Computed values

According to DFT-r2SCAN, ordered CaSn₀.₅Ge₀.₅ [No. 38] has a states at the Fermi level per eV per atom of its element (Ca 3d) of 0.38, a states at the Fermi level per eV per atom of its element (Sn 5s) of 0.028, a states at the Fermi level per eV per atom of its element (Sn 5p) of 0.26, a states at the Fermi level per eV per atom of its element (Ge 4s) of 0.032 and a states at the Fermi level per eV per atom of its element (Ge 4p) of 0.28.
At the DFT-r2SCAN level, KRh2In9 [P6/mmm] shows a states at the Fermi level per eV per atom of its element (Rh 4d) of 0.18, a states at the Fermi level per eV per atom of its element (In 5s) of 0.025 and a states at the Fermi level per eV per atom of its element (In 5p) of 0.15.
At the DFT-r2SCAN level, RuV₂Ti₂ [No. 139] shows a states at the Fermi level per eV per atom of its element (Ti 3d) of 0.49, a states at the Fermi level per eV per atom of its element (V 3d) of 0.74 and a states at the Fermi level per eV per atom of its element (Ru 4d) of 0.17.
At the DFT-r2SCAN level, Zn₂Lu [No. 74] shows a states at the Fermi level per eV per atom of its element (Lu 5d) of 0.88, a states at the Fermi level per eV per atom of its element (Lu 4f) of 0.001 and a states at the Fermi level per eV per atom of its element (Zn 3d) of 0.012.
According to DFT-r2SCAN, Ru₅MnZr₆ [No. 71] has a states at the Fermi level per eV per atom of its element (Zr 4d) of 0.20, a states at the Fermi level per eV per atom of its element (Mn 3d) of 0.31 and a states at the Fermi level per eV per atom of its element (Ru 4d) of 0.17.
At the DFT-r2SCAN level, Cd₂PdNd [No. 63] shows a states at the Fermi level per eV per atom of its element (Nd 5d) of 0.85, a states at the Fermi level per eV per atom of its element (Pd 4d) of 0.12 and a states at the Fermi level per eV per atom of its element (Cd 4d) of 0.008.
According to r²SCAN+rVV10, Yb₂GeSe₄ [No. 11] has a states at the Fermi level per eV per atom of its element (Yb 5d) of 0.012, a states at the Fermi level per eV per atom of its element (Yb 4f) of 2.59, a states at the Fermi level per eV per atom of its element (Ge 4s) of 0.019, a states at the Fermi level per eV per atom of its element (Ge 4p) of 0.005 and a states at the Fermi level per eV per atom of its element (Se 4p) of 0.020.
According to DFT-r2SCAN, MnMo₂B₂ [No. 71] has a states at the Fermi level per eV per atom of its element (Mo 4d) of 0.62, a states at the Fermi level per eV per atom of its element (Mn 3d) of 0.83 and a states at the Fermi level per eV per atom of its element (B 2p) of 0.084.